formula & symmetry & functional & result \\
\hline
Si$_{2}$(OH)$_{3}$F$_{5}$ & P1, triclinic & r2SCAN+rVV10 & formation energy -2.54 eV per atom \\
SrCa$_{4}$ & P6$_{3}$/mmc, hexagonal & r2SCAN+rVV10 & density 1.83 g/cm³; cohesive energy 2.14 eV/atom \\
AsSeI & Pnma, orthorhombic & HSE06 hybrid DFT & theoretical least direct gap 1.77 eV \\
Sr$_{2}$ScVO$_{6}$ & C2/m, monoclinic & r2SCAN meta-GGA & density 5.00 g/cm³; energy above competing phases 63 meV/atom; cohesive energy 6.18 eV/atom \\